{"compound": "reduced-density amorphous InGaZnO4 (ρ = 5.24 g cm⁻³)", "system": "In atom (bonded to 5 O at 2.05 to 2.33 Å), defect-free, quenched sample 3", "method": "DFT (r2SCAN)", "remark": "such values missed their lab check, which had only other elements; a learned potential made the glass; the sign means little, as η is near 1", "QCC C_Q for In-115 [MHz]": 195, "η (EFG)": 0.95}